First-principles data

| compound | space group | case | method | remark | result |
|---|---|---|---|---|---|
| TaC | Fm-3m | random substitution of carbon by chlorine, 12.0 per 100 lattice sites, or 24% of the C sites | LDA on PBEsol geometries | the lattice partly rebuilt itself on relaxing; a cell changed shape, which a film might not allow; not fully relaxed | density of states at the Fermi level 0.37 states/(eV atom) |
| Al | Fm-3m | isolated 0.69 nm thick (111) slab, 3 atomic layers, with 7.3 N atoms/nm² adsorbed in an ordered layer on the top face | RPBE on rescaled r2SCAN geometries | - | density of states at the Fermi level (per atom of the conductor) 0.392 states/(eV atom) |
| amorphous Ir35Al65 (a-Ir35Al65) | - | melt-quenched | LDA on PBEsol geometries | a learned potential made the glass | density of states at the Fermi level 0.32 states/(eV atom) |
| Ir | Fm-3m | randomly placed interstitial C atoms, 2.9 per 100 lattice sites | LDA on PBEsol geometries | - | density of states at the Fermi level 0.90 states/(eV atom) |
| Os | P63/mmc | free-standing 1.78 nm thick (11-20) film, 13 atomic layers | PBEsol + non-self-consistent spin-orbit coupling on rescaled r2SCAN geometries | the relaxation wasn't fully converged; functionals differ widely on its moments | density of states at the Fermi level 0.959 states/(eV atom) |
| Al3Nb | I4/mmm | randomly distributed Al vacancies, D022 structure, 6.2 per 100 lattice sites, or 8% of the Al sites | r2SCAN on PBEsol geometries | - | density of states at the Fermi level 0.45 states/(eV atom) |
| Mo | Im-3m | isolated 1.78 nm thick (110) slab, 8 atomic layers, with 7.1 N atoms/nm² adsorbed in an ordered layer on the top face | r2SCAN | - | density of states at the Fermi level (per atom of the conductor) 0.604 states/(eV atom) |
| TiN | Fm-3m | random substitution of nitrogen by chlorine, 2.9 per 100 lattice sites, or 6% of the N sites | LDA on PBEsol geometries | - | density of states at the Fermi level 0.43 states/(eV atom) |
| Al5Mo | R-3c | chemical (antisite) disorder, long-range order parameter 0.74, where 1 is ordered and 0 random | PBEsol | - | density of states at the Fermi level 0.34 states/(eV atom); energy above the perfect crystal 0.076 eV/atom |
| W5Si3 | I4/mcm | randomly distributed W vacancies, 6.2 per 100 lattice sites, or 10% of the W sites | LDA on PBEsol geometries | - | density of states at the Fermi level 0.50 states/(eV atom) |
| Pt | Fm-3m | free-standing wire, 0.98 nm across and running along [110],, 14 atoms per repeat | r2SCAN on rescaled PBEsol geometries | - | density of states at the Fermi level 1.13 states/(eV atom) |
| amorphous CuAl2 | - | melt-quenched | LDA on PBEsol geometries | a learned potential made the glass | density of states at the Fermi level 0.34 states/(eV atom); energy above the I4/mcm crystal 0.124 eV/atom |
| Rh | Fm-3m | isolated 3.04 nm thick (100) slab, 16 atomic layers | r2SCAN | - | density of states at the Fermi level 1.29 states/(eV atom) |
| RhAl | Pm-3m | random substitution of aluminum by copper, 11.8 per 100 lattice sites, or 24% of the Al sites | LDA on PBEsol geometries | - | density of states at the Fermi level 0.33 states/(eV atom) |
| amorphous W60N15O25 (a-W60N15O25) | - | melt-quenched | r2SCAN on PBEsol geometries | its elements have begun to separate, so it may depend on the cell's size; a learned potential made the glass | density of states at the Fermi level 0.39 states/(eV atom) |
| RhSi | P213 | randomly placed Rh atoms on Si sites, 6.2 per 100 lattice sites, or 12% of the Si sites | r2SCAN on PBEsol geometries | - | density of states at the Fermi level 0.46 states/(eV atom) |
| MoP | P-6m2 | isolated 1.12 nm thick (10-10) slab, 8 atomic layers, unlike faces with the top one P-terminated, with 9.7 N atoms/nm² adsorbed in an ordered layer on the top face | RPBE on rescaled r2SCAN geometries | - | density of states at the Fermi level (per atom of the conductor) 0.498 states/(eV atom) |
| W | Im-3m | randomly placed P atoms on W sites, 12.0 per 100 lattice sites | PBEsol | - | density of states at the Fermi level 0.49 states/(eV atom) |
| ZrN | Fm-3m | free-standing 1.37 nm thick (100) film, 6 atomic layers | RPBE on rescaled r2SCAN geometries | - | density of states at the Fermi level 0.285 states/(eV atom) |
| PtSi | Pnma | free-standing wire, 0.44 nm across and running along [001],, 6 atoms per repeat, as Pt3Si3 | PBEsol + non-self-consistent spin-orbit coupling on rescaled r2SCAN geometries | partly reconstructed from the ideal cut | density of states at the Fermi level (broadened, with the Fermi level inside its gap) 0.0274 states/(eV atom) |
| Mo2N | I41/amd | randomly placed Cl atoms on N sites, 3.1 per 100 lattice sites, or 9% of the N sites | r2SCAN on PBEsol geometries | the perfect host distorts too; even the perfect host changes shape in PBEsol, so it may not keep this structure; not fully relaxed | density of states at the Fermi level 0.57 states/(eV atom) |
| IrAl | Pm-3m | free-standing 1.06 nm thick (110) film, 5 atomic layers, with 7.9 H atoms/nm² adsorbed in an ordered layer on the top face | r2SCAN | - | density of states at the Fermi level (per atom of the conductor) 0.227 states/(eV atom) |
| Al3Zr | I4/mmm | randomly distributed Zr vacancies, D023 structure, 5.8 per 100 lattice sites, or 23% of the Zr sites | r2SCAN on PBEsol geometries | - | density of states at the Fermi level 0.31 states/(eV atom) |
| MoSi2 | I4/mmm | isolated 1.13 nm thick (110) slab, 5 atomic layers | PBEsol on rescaled r2SCAN geometries | - | density of states at the Fermi level 0.307 states/(eV atom) |